First-principles data

Q: What does BLYP give for NaYAsBr (R3m) (external pressure of 6 GPa)?
A: The cell volume per atom is 25.0 Å³/atom.